Computed values

Nb4B3C2 (Cmcm, #63), (010) surface by r2SCAN meta-GGA → surface energy 1.6 J/m²